Computed values

Calculations on a vacuum-separated ZrO<sub>2</sub> (100) slab containing 4 cation planes and constructed from the non-centrosymmetric orthorhombic structure (space group Pca2_1) (polar axis along c, 2 H<sub>2</sub>O adsorbed on each surface per 26 Å² cell) with HSE06 on r2SCAN+rVV10 geometries (remark: not checked against measurements; sensitive to the arrangement of H; the k-mesh can miss a band edge) yield an electron affinity (from the bulk band edge, mean of both faces) of 1.51 eV.
Calculations on a vacuum-separated Hf<sub>0.5</sub>Zr<sub>0.5</sub>O<sub>2</sub> (101) slab containing 4 cation planes and constructed from the non-centrosymmetric orthorhombic structure (space group Pca2_1) (1 × (F⁻ adsorbate on the positive side, substitutional F at an O site on the negative side) per 37 Å² cell, Hf and Zr occupying alternate planes, polar along c) with one-shot HSE06 on r2SCAN+rVV10 orbitals and geometries (remark: not checked against measurements; the k-mesh can miss a band edge) yield an electron affinity (from the bulk band edge, polarization's positive face) of 2.24 eV and an electron affinity (from the bulk band edge, polarization's negative face) of 3.17 eV.
With r2SCAN+rVV10, we obtain for a vacuum-separated HfO<sub>2</sub> (111) slab containing 5 cation planes and constructed from the non-centrosymmetric orthorhombic structure (space group Pca2_1) (polar axis along c, in-plane lattice parameters relaxed, areas refer to the as-cut cell, clean surfaces) (remark: not checked against measurements; the k-mesh can miss a band edge) an electron affinity (from the bulk band edge, polarization's positive face) of 1.20 eV and an electron affinity (from the bulk band edge, polarization's negative face) of 3.60 eV.
With r2SCAN+rVV10, we obtain for a free-standing (110)-cut membrane of rutile-structured GeO<sub>2</sub> (P42/mnm) comprising 3 cationic layers (pristine surface) (remark: not checked against measurements; the k-mesh can miss a band edge) an electron affinity (from the bulk band edge, mean of both faces) of 6.03 eV.